formula & symmetry & functional & result \\
\hline
cubic Y$_2$PdGa & No. 225 & GGA-PBEsol & elastic stiffness coefficient c$_{44}$ 37.17 GPa; ν (Hill average) 0.364; polycrystalline longitudinal elastic wave velocity v$_l$ 4.202 km/s; transverse sound velocity v$_t$ of the polycrystalline aggregate 1.941 km/s; θ$_D$ from elastic constants 233.9 K \\
trigonal Sr$_3$Al$_2$SnO$_9$ & No. 164 & GGA-PBEsol & elastic stiffness coefficient c$_{44}$ 89.62 GPa; ν (Hill average) 0.270 \\
trigonal ordered In$_{0.5}$Al$_{0.5}$B$_2$N$_3$ & No. 156 & MACE-MPA-0 (machine-learned potential) & elastic stiffness coefficient c$_{44}$ 104.6 GPa; ν (Hill average) 0.274 \\
LaSc2Al3 & P4/mmm & MACE-MPA-0 (machine-learned potential) & elastic stiffness coefficient c$_{44}$ 62.12 GPa; ν (Hill average) 0.282 \\
trigonal ordered Sn$_{0.5}$Si$_{1.5}$GeC & No. 156 & MACE-MPA-0 (machine-learned potential) & elastic stiffness coefficient c$_{44}$ 38.87 GPa; ν (Hill average) 0.316; Vickers hardness (empirical model) 6.015 GPa; polycrystalline longitudinal elastic wave velocity v$_l$ 5.774 km/s; transverse sound velocity v$_t$ of the polycrystalline aggregate 2.994 km/s; θ$_D$ from elastic constants 385.1 K \\
rhombohedral KN$_3$ & No. 166 & PET-OMat-S (machine-learned potential) & elastic stiffness coefficient c$_{44}$ 2.89 GPa; ν (Hill average) 0.365; polycrystalline longitudinal elastic wave velocity v$_l$ 3.813 km/s; transverse sound velocity v$_t$ of the polycrystalline aggregate 1.760 km/s; θ$_D$ from elastic constants 213.0 K \\
tetragonal CsCuF$_3$ & No. 140 & PET-MAD-S 1.6 (machine-learned potential) & elastic stiffness coefficient c$_{44}$ 28.82 GPa; ν (Hill average) 0.276; polycrystalline longitudinal elastic wave velocity v$_l$ 3.609 km/s; transverse sound velocity v$_t$ of the polycrystalline aggregate 2.008 km/s; θ$_D$ from elastic constants 262.6 K \\
tetragonal NbRu$_3$Co$_2$Al$_4$ & No. 99 & MACE-MPA-0 (machine-learned potential) & elastic stiffness coefficient c$_{44}$ 100.8 GPa; ν (Hill average) 0.277; polycrystalline longitudinal elastic wave velocity v$_l$ 6.476 km/s; transverse sound velocity v$_t$ of the polycrystalline aggregate 3.599 km/s; θ$_D$ from elastic constants 500.9 K \\
tetragonal Ta$_3$Se$_{12}$I & No. 128 & r²SCAN & elastic stiffness coefficient c$_{44}$ 0.78 GPa; ν (Hill average) 0.342 \\
rhombohedral Ag$_2$PbSnCl$_6$ & No. 146 & MACE-MPA-0 (machine-learned potential) & elastic stiffness coefficient c$_{44}$ 4.55 GPa; ν (Hill average) 0.419 \\
NiAg2Cu5 & R3m & SevenNet-l3i5 (machine-learned potential) & elastic stiffness coefficient c$_{44}$ 31.30 GPa; ν (Hill average) 0.372 \\
hexagonal Mg$_3$Y$_3$Cu$_2$Ga & No. 189 & PET-OMat-S (machine-learned potential) & elastic stiffness coefficient c$_{44}$ 38.61 GPa; ν (Hill average) 0.337; polycrystalline longitudinal elastic wave velocity v$_l$ 4.361 km/s; transverse sound velocity v$_t$ of the polycrystalline aggregate 2.164 km/s; θ$_D$ from elastic constants 257.9 K \\
rhombohedral BeCd$_3$S$_2$Te$_2$ & No. 160 & GGA-PBEsol & elastic stiffness coefficient c$_{44}$ 14.03 GPa; ν (Hill average) 0.349; polycrystalline longitudinal elastic wave velocity v$_l$ 3.827 km/s; transverse sound velocity v$_t$ of the polycrystalline aggregate 1.845 km/s; θ$_D$ from elastic constants 207.9 K \\
Ag3Cu4 & I4/mmm & EAM (force field) & elastic stiffness coefficient c$_{44}$ 61.10 GPa; ν (Hill average) 0.373; polycrystalline longitudinal elastic wave velocity v$_l$ 4.226 km/s; transverse sound velocity v$_t$ of the polycrystalline aggregate 1.899 km/s; θ$_D$ from elastic constants 264.4 K \\
hexagonal SrPt$_2$Si & No. 180 & PET-OMAD-S (machine-learned potential) & elastic stiffness coefficient c$_{44}$ 52.03 GPa; ν (Hill average) 0.344; polycrystalline longitudinal elastic wave velocity v$_l$ 4.168 km/s; transverse sound velocity v$_t$ of the polycrystalline aggregate 2.035 km/s; θ$_D$ from elastic constants 251.5 K \\
tetragonal CoTi$_2$Si$_2$ & No. 127 & PET-OMat-S (machine-learned potential) & elastic stiffness coefficient c$_{44}$ 128.7 GPa; ν (Hill average) 0.239; polycrystalline longitudinal elastic wave velocity v$_l$ 7.715 km/s; transverse sound velocity v$_t$ of the polycrystalline aggregate 4.521 km/s; θ$_D$ from elastic constants 621.5 K \\
Sc3RhPt3 & R-3 & PET-MAD-S 1.6 (machine-learned potential) & elastic stiffness coefficient c$_{44}$ 17.58 GPa; ν (Hill average) 0.425 \\
tetragonal BaLaO$_2$I & No. 107 & GGA-PBEsol & elastic stiffness coefficient c$_{44}$ 9.56 GPa; ν (Hill average) 0.286; polycrystalline longitudinal elastic wave velocity v$_l$ 3.315 km/s; transverse sound velocity v$_t$ of the polycrystalline aggregate 1.816 km/s; θ$_D$ from elastic constants 206.4 K \\
Cs2NiBr5 & I4mm & GGA-PBEsol & elastic stiffness coefficient c$_{44}$ 7.32 GPa; largest local spin magnetic moment μ$_{spin}$ 0.644 μB; ν (Hill average) 0.287; polycrystalline longitudinal elastic wave velocity v$_l$ 2.082 km/s; transverse sound velocity v$_t$ of the polycrystalline aggregate 1.139 km/s; θ$_D$ from elastic constants 115.0 K \\
tetragonal Rb$_2$ZrCl$_6$ & No. 87 & GGA-PBEsol & elastic stiffness coefficient c$_{44}$ 4.52 GPa; ν (Hill average) 0.300 \\
NiAuIn2 & P-3m1 & PET-OMat-S (machine-learned potential) & elastic stiffness coefficient c$_{44}$ 31.87 GPa; ν (Hill average) 0.354; polycrystalline longitudinal elastic wave velocity v$_l$ 3.334 km/s; transverse sound velocity v$_t$ of the polycrystalline aggregate 1.587 km/s; θ$_D$ from elastic constants 194.4 K \\
tetragonal Ru$_4$FeIr$_4$ & No. 139 & PET-OMat-S (machine-learned potential) & elastic stiffness coefficient c$_{44}$ 255.5 GPa; ν (Hill average) 0.128; polycrystalline longitudinal elastic wave velocity v$_l$ 5.396 km/s; transverse sound velocity v$_t$ of the polycrystalline aggregate 3.524 km/s; θ$_D$ from elastic constants 479.7 K \\
Ta7Mo & R-3m & EAM (force field) & elastic stiffness coefficient c$_{44}$ 66.47 GPa; ν (Hill average) 0.336; polycrystalline longitudinal elastic wave velocity v$_l$ 4.312 km/s; transverse sound velocity v$_t$ of the polycrystalline aggregate 2.142 km/s; θ$_D$ from elastic constants 274.8 K \\
rhombohedral Zr$_2$Nb$_3$Fe & No. 166 & PET-OMat-S (machine-learned potential) & elastic stiffness coefficient c$_{44}$ 52.23 GPa; ν (Hill average) 0.341 \\
rhombohedral PdCu$_2$Sn$_4$ & No. 166 & MACE-MPA-0 (machine-learned potential) & elastic stiffness coefficient c$_{44}$ 23.55 GPa; ν (Hill average) 0.368; polycrystalline longitudinal elastic wave velocity v$_l$ 3.450 km/s; transverse sound velocity v$_t$ of the polycrystalline aggregate 1.579 km/s; θ$_D$ from elastic constants 191.4 K \\
trigonal Ga$_6$SbAs$_5$ & No. 157 & GGA-PBEsol & elastic stiffness coefficient c$_{44}$ 30.96 GPa; ν (Hill average) 0.258; Vickers hardness (empirical model) 5.830 GPa; polycrystalline longitudinal elastic wave velocity v$_l$ 4.725 km/s; transverse sound velocity v$_t$ of the polycrystalline aggregate 2.698 km/s; θ$_D$ from elastic constants 310.0 K \\
trigonal ordered Sr$_{0.25}$Ca$_{0.75}$Cu & No. 156 & SevenNet-l3i5 (machine-learned potential) & elastic stiffness coefficient c$_{44}$ 7.70 GPa; ν (Hill average) 0.322; polycrystalline longitudinal elastic wave velocity v$_l$ 3.313 km/s; transverse sound velocity v$_t$ of the polycrystalline aggregate 1.697 km/s; θ$_D$ from elastic constants 185.6 K \\
hexagonal CaAuAs & No. 186 & GGA-PBEsol & elastic stiffness coefficient c$_{44}$ 27.66 GPa; ν (Hill average) 0.276; polycrystalline longitudinal elastic wave velocity v$_l$ 3.729 km/s; transverse sound velocity v$_t$ of the polycrystalline aggregate 2.075 km/s; θ$_D$ from elastic constants 246.2 K \\
tetragonal Ca$_3$Mg$_4$Sc & No. 123 & PET-OMAD-S (machine-learned potential) & elastic stiffness coefficient c$_{44}$ 29.05 GPa; ν (Hill average) 0.271 \\
rhombohedral ordered Mg$_{0.4}$Cd$_{0.6}$Se$_{0.6}$Te$_{0.4}$ & No. 160 & PET-MAD-S 1.6 (machine-learned potential) & elastic stiffness coefficient c$_{44}$ 13.90 GPa; ν (Hill average) 0.336; polycrystalline longitudinal elastic wave velocity v$_l$ 3.635 km/s; transverse sound velocity v$_t$ of the polycrystalline aggregate 1.808 km/s; θ$_D$ from elastic constants 193.6 K \\
CaMg2CdTe2Se2 & I4/mmm & PET-MAD-S 1.6 (machine-learned potential) & elastic stiffness coefficient c$_{44}$ 29.47 GPa; maximum zone-centre vibrational frequency of the computational cell 215.6 cm-1; ν (Hill average) 0.252; polycrystalline longitudinal elastic wave velocity v$_l$ 4.354 km/s; transverse sound velocity v$_t$ of the polycrystalline aggregate 2.509 km/s; θ$_D$ from elastic constants 281.2 K \\
Pt2CuZn & I4/mmm & PET-MAD-S 1.6 (machine-learned potential) & elastic stiffness coefficient c$_{44}$ 92.97 GPa; ν (Hill average) 0.348; polycrystalline longitudinal elastic wave velocity v$_l$ 4.175 km/s; transverse sound velocity v$_t$ of the polycrystalline aggregate 2.013 km/s; θ$_D$ from elastic constants 280.7 K \\